Q: What does r2SCAN molecular dynamics give for one impact of a neutral 15 eV Ar atom on adsorbate-free amorphous Al2O3 (along the surface normal, targeted 0.1 Å off the highest Al atom, path 0.10 Å from Al (0.5 Å below the top) and 1.69 Å from O (at the top), 0 K slab) (remark: the total energy wasn't well conserved; one trajectory, not a mean; a learned potential made the glass)?
A: The kinetic energy of the remaining atoms at the end of the simulation (192 fs) is 6.05 eV, the final potential energy gain after 192 fs is 5.52 eV and the dissipated energy E_diss from damping that mimics the surrounding solid (end of run, 192 fs) is 2.55 eV.

Q: What does r2SCAN molecular dynamics give for one impact of a neutral 25 eV F atom on free sheet of graphene (incident along the normal, aimed at a point 0.1 Å from the highest C atom, on a line that passes 0.10 Å from C at the top and 1.36 Å from C at the top, slab at 0 K) (remark: an atom too slow to escape was removed all the same; one trajectory, not a mean)?
A: The kinetic energy of the remaining atoms at the end of the simulation (179 fs) is 9.44 eV, the final potential energy gain after 179 fs is 13.91 eV and the dissipated energy E_diss from damping that mimics the surrounding solid (end of run, 179 fs) is 2.20 eV.

Task: estimate the r2SCAN molecular dynamics result for one impact of a neutral 25 eV He atom on fluorinated monoclinic HfO2(-111) surface with 18.3 F atoms per nm² (along the normal, straight-in line passing 1.14 Å from F (z = +1.0 Å) and 1.30 Å from Hf (z = −0.5 Å), z from the top, slab at 0 K) (remark: the total energy wasn't well conserved; the slab is thin for this impact; one trajectory, not a mean).
Answer: kinetic energy of the remaining atoms at the end of the simulation (314 fs) 5.09 eV, final potential energy gain after 314 fs 7.06 eV and dissipated energy E_diss from damping that mimics the surrounding solid (end of run, 314 fs) 13.52 eV

Q: What does r2SCAN molecular dynamics give for one impact of a neutral 25 eV Xe atom on clean TiN(100) surface (perpendicular impact, aimed 1.08 Å laterally from a surface N at the very top and 1.12 Å from a Ti atom 0.2 Å beneath the top, 0 K slab) (remark: one trajectory, not a mean)?
A: The kinetic energy of the remaining atoms at the end of the simulation (324 fs) is 4.96 eV, the final potential energy gain after 324 fs is 4.55 eV and the dissipated energy E_diss from damping that mimics the surrounding solid (end of run, 324 fs) is 5.38 eV.

Task: estimate the r2SCAN molecular dynamics result for one impact of a neutral 75 eV Ar atom on rearranged form of bare β-Si3N4(0001) (incident along the normal, aimed at a point 0.1 Å from the highest Si atom, on a line that passes 0.10 Å from Si 0.6 Å below the top and 1.66 Å from N at the top, slab at 0 K) (remark: the slab is thin for this impact; one trajectory, not a mean).
Answer: kinetic energy of the remaining atoms at the end of the simulation (278 fs) 6.66 eV, final potential energy gain after 278 fs 18.31 eV and dissipated energy E_diss from damping that mimics the surrounding solid (end of run, 278 fs) 47.99 eV

Task: estimate the r2SCAN molecular dynamics result for one impact of a neutral 25 eV Ar atom on SiO2 α-cristobalite (101) surface with 4.9 Si–H/nm² (along the normal, straight-in line passing 0.66 Å from H (z = +0.8 Å) and 1.16 Å from Si (z = −0.5 Å), z from the top, slab at 0 K) (remark: the total energy wasn't well conserved; an atom too slow to escape was removed all the same; one trajectory, not a mean).
Answer: kinetic energy of the remaining atoms at the end of the simulation (552 fs) 4.30 eV, final potential energy gain after 552 fs 8.64 eV and dissipated energy E_diss from damping that mimics the surrounding solid (end of run, 552 fs) 10.63 eV